First-principles data

TaSi2 (P6222), interstitial F, most stable site, F next to 1 Si and 2 Ta | r2SCAN | nearest F–Si separation 1.72 angstrom | nearest F–Ta separation 2.12 angstrom | distance from F to the nearest ideal Si lattice site 1.13 angstrom